First-principles data

crystal, symmetry, case, theory, ionization potential [eV]
NaPSe3, P-1, "(100) surface, 5.9 Å film", PBEsol+D3(BJ), 5.45
TeS2, C2, "sheet, 2 layers", rev-vdW-DF2, 5.70